Computed values

1. Fe6AlGe (P4/mmm, #123): r2SCAN with spin-orbit coupling in second variation orbital contribution μL to the moment of the most magnetic atom in r²SCAN 0.043 Bohr magnetons
2. FeCo5Ga2 (P4/mmm, #123): r2SCAN with spin-orbit coupling in second variation orbital contribution μL to the moment of the most magnetic atom in r²SCAN 0.040 Bohr magnetons
3. W2Mn3Si (P63/mmc, #194): r2SCAN with spin-orbit coupling in second variation orbital contribution μL to the moment of the most magnetic atom in r²SCAN 0.024 Bohr magnetons
4. Fe3PbGe2 (Cmmm, #65): r2SCAN with spin-orbit coupling in second variation orbital contribution μL to the moment of the most magnetic atom in r²SCAN 0.084 Bohr magnetons
5. VMnFe4Si2 (R-3m): r2SCAN with spin-orbit coupling in second variation orbital contribution μL to the moment of the most magnetic atom in r²SCAN 0.010 Bohr magnetons
6. Fe4Ni15Zn (P4/mmm, #123): r2SCAN with spin-orbit coupling in second variation orbital contribution μL to the moment of the most magnetic atom in r²SCAN 0.044 Bohr magnetons
7. epsilon carbide (Fe3C): r2SCAN with spin-orbit coupling in second variation orbital contribution μL to the moment of the most magnetic atom in r²SCAN 0.058 Bohr magnetons
8. Sc5MgCo4 (P4/mmm, #123): r2SCAN with spin-orbit coupling in second variation orbital contribution μL to the moment of the most magnetic atom in r²SCAN 0.042 Bohr magnetons
9. CrOF (Pmmn): r2SCAN with spin-orbit coupling in second variation orbital contribution μL to the moment of the most magnetic atom in r²SCAN -0.025 Bohr magnetons
10. FeCo8 (I4/mmm, #139): r2SCAN with spin-orbit coupling in second variation orbital contribution μL to the moment of the most magnetic atom in r²SCAN 0.051 Bohr magnetons
11. V2FeB2 (P4/mbm): r2SCAN with spin-orbit coupling in second variation orbital contribution μL to the moment of the most magnetic atom in r²SCAN 0.030 Bohr magnetons
12. Fe3Ni4Ga (I4/mmm, #139): r2SCAN with spin-orbit coupling in second variation orbital contribution μL to the moment of the most magnetic atom in r²SCAN 0.041 Bohr magnetons
13. Fe11Co5 (P4/mmm, #123): r2SCAN with spin-orbit coupling in second variation orbital contribution μL to the moment of the most magnetic atom in r²SCAN 0.042 Bohr magnetons
14. L10 NiPt: r2SCAN with spin-orbit coupling in second variation orbital contribution μL to the moment of the most magnetic atom in r²SCAN 0.046 Bohr magnetons
15. Mn2GeI6 (P-31m, #162): r2SCAN with spin-orbit coupling in second variation orbital contribution μL to the moment of the most magnetic atom in r²SCAN 0.018 Bohr magnetons
16. Fe3Al2Ge (P63/mmc, #194): r2SCAN with spin-orbit coupling in second variation orbital contribution μL to the moment of the most magnetic atom in r²SCAN 0.047 Bohr magnetons
17. MgMnTi2O6 (R3, #146): r2SCAN with spin-orbit coupling in second variation orbital contribution μL to the moment of the most magnetic atom in r²SCAN -0.002 Bohr magnetons